DFT results

monoclinic NiP2 in C2/c, (100) plane strained biaxially by +1.6% | LDA (remark: without LO-TO splitting) | top optical phonon: 447 cm-1
LiBO2 in I-42d | GGA-PBEsol (remark: without LO-TO splitting) | top optical phonon: 956 cm-1